Computed values

Compound, Symmetry, System, Functional, Remark, Result
Ca4GdSe5, I4/m, -, hybrid DFT (HSE06), -, calculated band gap 0.00 eV
CuZnW2O8, P1, -, r2SCAN+U, -, E_f -1.91 eV per atom
LiYB, Cmcm, -, DFT (r2SCAN), -, E_f -0.29 eV per atom
wurtzite-derived Mg2SbN3, -, -, r2SCAN's bands fitted to HSE06's (with spin-orbit coupling), -, input bandgap (HSE06+SOC) 2.73 eV
corundum-type Mg4Ta2O9, -, start: r²SCAN, GW (G0W0@r2SCAN), -, calculated band gap 6.94 eV
Ba10Bi7Nb3O30, P-1, (211) surface, r2SCAN+rVV10, -, ionization potential (IP) 5.50 eV
GdB(010) slab, Cmcm, -, DFT (r2SCAN), -, specific surface energy 0.76 J/m²
CaTcO3, Pnma, (101) surface, DFT (r2SCAN), may be polar, specific surface energy 1.51 J/m²